monoclinic BiSb3Se3Te3 (Cm), two-dimensional (2D) nanosheet, 1 layer; LDA (remark: doubtful); electron affinity: 4.36 eV
tetradymite-type Sb2SeTe2, two-dimensional (2D) nanosheet, 3 layers; PBE+D3(BJ); electron affinity: 4.39 eV
trigonal C2Si (P3m1), (11-20) facet, 8.8 Å film; PBE; electron affinity: 4.84 eV
trigonal ordered InAs0.5P0.5 (P3m1), (11-20) facet, 4.2 Å film; PBE0@PBE; electron affinity: 2.95 eV
rhombohedral ordered Mg0.4Hg0.2Zn0.4Te (R3m), (11-20) facet, 9.0 Å film; PBEsol+D3(BJ); electron affinity: 3.49 eV
monoclinic ordered W0.5Mo0.5STe (Cm), two-dimensional (2D) nanosheet, 2 layers; r2SCAN+D3(BJ); electron affinity: 3.89 eV
Zn2PBr (P3m1), sheet, 4 layers; r2SCAN+D3(BJ) (remark: doubtful); electron affinity: 3.81 eV
rhombohedral ordered YSc0.5In0.5N2 (R-3m), (11-20) facet, 6.7 Å film; PBEsol; electron affinity: 2.25 eV
ordered In0.5Al0.5Se, two-dimensional (2D) nanosheet; HSE06; electron affinity: 3.47 eV
tetragonal In3P2Sb (I-4m2), (100) facet, 6.5 Å film; LDA; electron affinity: 4.85 eV
monoclinic BiSb3Se2Te4 (Pm), two-dimensional (2D) nanosheet, 2 layers; PBE+D3(BJ); electron affinity: 4.42 eV
InS (C2/m), sheet, 2 layers; PBEsol+D3(BJ); electron affinity: 3.92 eV
anticotunnite Na2S, (010) facet, 6.5 Å film; PBE; electron affinity: 2.32 eV
monoclinic ordered GeS0.25Se0.25Te0.5 (P2_1/m), two-dimensional (2D) nanosheet, 1 layer; rev-vdW-DF2; electron affinity: 3.87 eV
cubic Sr2InPO6 (Fm-3m), (110) facet, 8.2 Å film; HSE06@PBE; electron affinity: 4.68 eV
trigonal ordered HfS0.5Se1.5 (P-3m1), two-dimensional (2D) nanosheet, 1 layer; HSE06@PBE; electron affinity: 4.65 eV